DFT results

r2SCAN gives K4ZnO3 (C2/m) a net magnetic moment μ of 0.00 μB per atom.

r2SCAN gives Sr2NiH6 (I4/mmm) a heat of formation of -0.53 eV per atom.